[r2SCAN on HSE06 geometries] HfO2 (Pca21), Mg on Hf's site next to Ti on Hf's site, charge -1, spin 1/2, about C1 symmetry, nucleus: Mg with 7 O at 2.08 to 2.46 Å, part of the defect, 2.08 Å from the atom with the most spin (remark: this charge is never the stable one; the electron may be partly the host's own; the isotropic part lacks core polarization): isotropic part of the ²⁵Mg hyperfine tensor = 2.87 MHz, b(²⁵Mg) = (A∥ − a)/2 = -0.18 MHz
[HSE] MgO (Fm-3m), Pd_Mg defect, charge +1, spin 1/2, about D4h symmetry, nucleus: Mg with 6 O at 2.05 to 2.11 Å, 4.26 Å from the atom with the most spin, mean of 2 alike (remark: the isotropic part lacks core polarization): isotropic part of the ²⁵Mg hyperfine tensor = -3.64 MHz, b(²⁵Mg) = (A∥ − a)/2 = -0.53 MHz